{"compound": "PdCoO2(01-12) deposited on CaMg2N2(0001)", "method": "r2SCAN+rVV10", "shortest distance across [Å]": 1.95, "interface dipole [eV]": 1.86}
{"compound": "PtIn2(111) deposited on ZnSe(111)B, coincidence cell 3", "method": "r2SCAN+rVV10", "shortest distance across [Å]": 2.56, "interface dipole [eV]": -0.442}
{"compound": "Ti6O(0001) deposited on CdF2(111)", "method": "r2SCAN+rVV10", "shortest distance across [Å]": 1.99, "interface dipole [eV]": 0.383}
{"compound": "Ti3O(0001) deposited on Mg3Sb2(0001)", "method": "r2SCAN+rVV10", "shortest distance across [Å]": 2.78, "interface dipole [eV]": 1.80}
{"compound": "Cu(110) deposited on BP(110)", "method": "r2SCAN+rVV10", "shortest distance across [Å]": 2.09, "interface dipole [eV]": -0.904}
{"compound": "NdAlO3(01-12) deposited on Ba3SiO5(001), coincidence cell 3", "method": "r2SCAN+rVV10", "shortest distance across [Å]": 1.89}
{"compound": "V2B3(010) deposited on AlN(10-10)", "method": "r2SCAN+rVV10", "shortest distance across [Å]": 2.03, "interface dipole [eV]": 0.111}
{"compound": "Pd(111) deposited on BeO(0001)A", "method": "r2SCAN+rVV10", "shortest distance across [Å]": 2.52, "interface dipole [eV]": 1.17}